- gaseous HfHF2⁺, singlet, cation of: difluorohydridohafnium: ωB97X-D3(BJ) net Hirshfeld charge on the Hf atom 1.43 e, net Hirshfeld charge on the H atom -0.09 e, Hirshfeld (stockholder) charge of each F atom -0.17 e
- clean Ru(0001) surface, reaction C4H10O3P* + H2O → BuPO3H2 + OH* at a full inhibitor layer of butylphosphonic acid (bound by BuPO3H2 → PC4H10O3* + ½ H2; 5.7 per nm²), 1.57 nm² slab cell, gas phase at 10 Pa: transition-state theory on optB88-vdW//r2SCAN+rVV10 (remark: r2SCAN+rVV10 missed its lab check on layers' densities and losses; a higher saddle may lie on the way; a lower path may exist; other bonds change too) decadic logarithm of the reverse reaction rate constant, k in s⁻¹, at 250 °C 10.6